DFT results

Calculations on CaTiGeO5 (C2/c, no. 15) with HSE06 yield a calculated least direct gap of 4.60 eV, a density of 4.12 g/cm³ and an energy above competing phases of -21 meV/atom. Calculations on In2S3 (Imm2, no. 44) with HSE06 yield a calculated least direct gap of 1.95 eV, a calculated band gap with spin-orbit coupling of 1.89 eV, a density of 3.96 g/cm³ and an energy above competing phases of 31 meV/atom. Experiment gives In2S3 (β, I41/amd) a smallest direct gap of 2.03 eV (300 K, optical), a band gap of 2.0 eV (direct) and a density of 4.61 g/cm³.